LDA run on tetragonal In₄Ir₃Rh in I4/mmm, neutral nitrogen interstitial, pure-element reservoirs, 32-atom supercell (remark: doubtful: it includes the strain energy of another functional's geometry) finished: formation enthalpy = 2.01 eV
r2SCAN run on cubic BiPtSb in P2₁3, neutral bismuth on the platinum site, pure-element reservoirs, 24-atom supercell finished: formation enthalpy = 2.98 eV
PBEsol run on SnSi7Ge8 in Pmm2, neutral Si-on-Ge antisite (site 3 of 6), 32-atom cell, from the pure elements finished: formation enthalpy = 0.01 eV
SevenNet-0 (machine-learned potential) run on rhombohedral AgPt₂Sn₄ in R3̄m, neutral oxygen interstitial, pure-element reservoirs, 28-atom supercell (remark: doubtful) finished: formation enthalpy = -0.94 eV